Calculated properties

With r²SCAN+rVV10, we obtain for a rearranged form of fluorinated rutile TiO2(110), with terminal F and bridging F, after adsorbing 3.5 HF per nm² (1.15 nm² cell) (remark: a rebuilt layer, which a real surface needn't reach; from a provisional projection; sensitive to the slab's thickness) a mean F-Ti ICOHP (added F bonded to 1 Ti) of -5.59 eV and a mean F-Ti bond order ICOBI (added F bonded to 1 Ti) of 0.81.